fluorite-type CoSi2 (space group Fm-3m), dilute Al solute / r²SCAN / enthalpy of solution of Al: -0.04 eV / aluminum solution energy E_sol at saturation: 0.30 eV / volume change per Al solute atom: 3.1 Å3 / Al–vacancy binding energy: 0.21 eV
Au4 Ca3 In7 (space group No. 12) / r²SCAN / B_0: 66 GPa
In1 S3 Si1 (space group No. 162) / HSE / calculated E_g^dir: 2.92 eV
cadmium diarsenide (space group No. 98) / r2SCAN+rVV10 / ΔH_f: -0.13 eV/atom [experiment: formation enthalpy -4.2 kcal/mol, or -0.0607 eV/atom (298 K)]
Nb16 O1 (space group No. 123), no spin / r²SCAN / D_calc: 8.41 g/cm^3 / atomisation energy per atom: 6.46 eV/atom / N(E_F): 1.134 per eV per atom
TcSi15C16 (space group I-43m) / HSE / calculated band-gap energy: 0.77 eV
Al2 Mn1 Si1 (space group No. 14) / r²SCAN / net magnetization: 0.00 Bohr magnetons per atom
Be26 Pd1 Se27 (space group No. 216) / r²SCAN / ΔH_f: -0.88 eV/atom
O5 Ra2 Y2 (space group No. 55), (010) face / r²SCAN / ionization potential: 4.08 eV
Ag1 In1 S5 Zn3 (space group No. 1), C at an interstitial site / r2SCAN, against HSE06's band edges / donor ionisation energy (E_C − E_D): 1.31 eV / acceptor level above the VBM: 1.73 eV / depth of the defect's deepest level from the nearer band edge: 1.10 eV
P5 Sc1 (space group No. 11) / HSE / calculated band-gap energy: 0.77 eV
Cu2 Ga2 S3 Te1 (space group No. 5) / r2SCAN+rVV10 / net magnetization: 0.00 Bohr magnetons per atom